Formula & Case & Theory & Remark & Result \\
\hline
thermal ALD of Al3Sc on Al/Sc-terminated Al3Sc(111) from ScCp2Cl, then Al(N(CH3)2)3, then H2 & doses: 10 Pa for 2 s then 100 Pa for 10 s then 100 Pa for 10 s, with 5 s purges & a mean-field microkinetic model on RPBE//rev-vdW-DF2 (worse than guessing on published processes) & this model missed its lab check; the model has no sink for the precursor's carbon, so any that stays limits growth; saturation is unsure, as dense layers rebuild the surface; no growth of Al3Sc; that may be false, as this functional puts deposition too far uphill & net growth per cycle (GPC) of Al at 100 °C 0.00 atoms/nm²; net growth per cycle (GPC) of Sc at 100 °C 0.00 atoms/nm²; net growth per cycle (GPC) of Al at 200 °C 0.00 atoms/nm²; net growth per cycle (GPC) of Sc at 200 °C 0.00 atoms/nm² \\
thermal ALD of Al3Ta on Al-terminated Al3Ta(110) from TaCp(CO)4, then Al(CH3CH(CH2)CH3)3 & doses: 10 Pa for 2 s then 100 Pa for 10 s, with 5 s purges & a mean-field microkinetic model on r²SCAN+rVV10//rev-vdW-DF2 (worse than guessing on published processes) & this model missed its lab check; the model has no sink for the precursor's carbon, so any that stays limits growth; saturation is unsure, as dense layers rebuild the surface; the cycles deposit an excess of the co-reactant's metal, with solid Al2O3 favoured; the co-reactant alone keeps depositing its own metal & net growth per cycle (GPC) of Al at 300 °C 1600 atoms/nm²; net growth per cycle (GPC) of Ta at 300 °C 0.00 atoms/nm² \\
thermal ALD of TiAl on Al-terminated γ-TiAl(110) using sequential pulses of Ti(C$_{6}$H$_{6}$)$_{2}$, Al(CH$_{3}$)$_{3}$ and H$_{2}$ & doses: 10 Pa for 2 s then 100 Pa for 10 s then 100 Pa for 10 s, with 5 s purges & a mean-field microkinetic model on rev-vdW-DF2 (worse than guessing on published processes) & this model missed its lab check; the model has no sink for the precursor's carbon, so any that stays limits growth; saturation is unsure, as dense layers rebuild the surface; no growth of TiAl, with solid TiC favoured; that may be false, as this functional puts deposition too far uphill & net growth per cycle (GPC) of Al at 200 °C 0.00 atoms/nm²; net growth per cycle (GPC) of Ti at 200 °C 0.00 atoms/nm² \\
thermal ALD of IrAl on Al/Ir-terminated IrAl(110) from Ir(acac)3, then Al(CH3CH(CH2)CH3)3 & doses: 10 Pa for 2 s then 100 Pa for 10 s, with 5 s purges, acac: acetylacetonate & a mean-field microkinetic model on r²SCAN+rVV10//rev-vdW-DF2 (worse than guessing on published processes) & this model missed its lab check; the model has no sink for the precursor's carbon, so any that stays limits growth; no growth of IrAl, with solid Al2O3 favoured; that may be false, as this functional puts deposition too far uphill & net growth per cycle (GPC) of Al at 100 °C 0.00 atoms/nm²; net growth per cycle (GPC) of Ir at 100 °C 0.00 atoms/nm² \\
thermal ALD of NiAl on Al/Ni-terminated NiAl(110) from Ni(EtCp)2, then AlH(CH3)2 & doses: 10 Pa for 2 s then 100 Pa for 10 s, with 5 s purges & a mean-field microkinetic model on rev-vdW-DF2 (worse than guessing on published processes) & this model missed its lab check; growth from the precursor alone may be false; the model has no sink for the precursor's carbon, so any that stays limits growth; saturation is unsure, as dense layers rebuild the surface; the cycles deposit an excess of the co-reactant's metal, with solid C favoured; the co-reactant alone keeps depositing its own metal; the precursor alone deposits more if its residues can form a compound & net growth per cycle (GPC) of Al at 400 °C 110 atoms/nm²; net growth per cycle (GPC) of Ni at 400 °C 0.00 atoms/nm² \\
thermal ALD of CoAl on Al/Co-terminated CoAl(110) from Co(iPr-dad)2, then Al(CH3CH(CH2)CH3)3 & doses: 10 Pa for 2 s then 100 Pa for 10 s, with 5 s purges, iPr-dad: 1,4-diisopropyl-1,4-diazabutadiene & a mean-field microkinetic model on optB88-vdW//rev-vdW-DF2 (worse than guessing on published processes) & this model missed its lab check; the model has no sink for the precursor's carbon, so any that stays limits growth; no growth of CoAl, with solid C favoured; that may be false, as this functional puts deposition too far uphill & net growth per cycle (GPC) of Al at 100 °C 0.00 atoms/nm²; net growth per cycle (GPC) of Co at 100 °C 0.00 atoms/nm²; net growth per cycle (GPC) of Al at 200 °C 0.00 atoms/nm²; net growth per cycle (GPC) of Co at 200 °C 0.00 atoms/nm²; net growth per cycle (GPC) of Al at 300 °C 0.00 atoms/nm²; net growth per cycle (GPC) of Co at 300 °C 0.00 atoms/nm² \\
thermal ALD of RuAl on Al-terminated RuAl(100) from RuH2(PF3)4, then AlH3(N(CH3)3) & doses: 10 Pa for 2 s then 100 Pa for 10 s, with 5 s purges & a mean-field microkinetic model on rev-vdW-DF2 (worse than guessing on published processes) & this model missed its lab check; growth from the precursor alone may be false; some by-products' volatility is assumed; the cycles deposit an excess of the co-reactant's metal, with solid AlP favoured; the co-reactant alone keeps depositing its own metal & net growth per cycle (GPC) of Al at 200 °C 17 atoms/nm²; net growth per cycle (GPC) of Ru at 200 °C 0.00 atoms/nm² \\
thermal ALD cycle TiCl$_{4}$ → purge → Al(CH$_{3}$)$_{3}$ → purge → H$_{2}$ → purge for Al$_{3}$Ti on the Al-terminated (110) surface of Al$_{3}$Ti & doses: 10 Pa for 2 s then 100 Pa for 10 s then 100 Pa for 10 s, with 5 s purges & a mean-field microkinetic model on r²SCAN+rVV10//rev-vdW-DF2 (worse than guessing on published processes) & this model missed its lab check; saturation is unsure, as dense layers rebuild the surface; the cycles deposit an excess of the co-reactant's metal, with solid C favoured; the amount may depend on the film's assumed reach; the co-reactant alone keeps depositing its own metal & net growth per cycle (GPC) of Al at 400 °C 27 atoms/nm²; net growth per cycle (GPC) of Ti at 400 °C 0.00 atoms/nm² \\
thermal ALD of CuAl2 on Al-terminated θ-CuAl2(001) from Cu(hfac)(vtms), then Al(N(CH3)2)3, then H2 & doses: 10 Pa for 2 s then 100 Pa for 10 s then 100 Pa for 10 s, with 5 s purges, hfac: hexafluoroacetylacetonate, vtms: vinyltrimethylsilane, SiC5H12 & a mean-field microkinetic model on RPBE//rev-vdW-DF2 (worse than guessing on published processes) & this model missed its lab check; the model has no sink for the precursor's carbon, so any that stays limits growth; saturation is unsure, as dense layers rebuild the surface; no growth of CuAl2, with solid Al2O3 favoured; that may be false, as this functional puts deposition too far uphill; not yet steady & net growth per cycle (GPC) of Al at 400 °C 0.0075 atoms/nm²; net growth per cycle (GPC) of Cu at 400 °C 0.0099 atoms/nm² \\
thermal ALD of RhAl on Al/Rh-terminated RhAl(110) from Rh(acac)(CO)2, then AlH(CH3)2 & doses: 10 Pa for 2 s then 100 Pa for 10 s, with 5 s purges, acac: acetylacetonate & a mean-field microkinetic model on optB88-vdW//rev-vdW-DF2 (worse than guessing on published processes) & this model missed its lab check; the model has no sink for the precursor's carbon, so any that stays limits growth; saturation is unsure, as dense layers rebuild the surface; no growth of RhAl, with solid C favoured; that may be false, as this functional puts deposition too far uphill; not yet steady & net growth per cycle (GPC) of Al at 200 °C 0.041 atoms/nm²; net growth per cycle (GPC) of Rh at 200 °C 0.035 atoms/nm² \\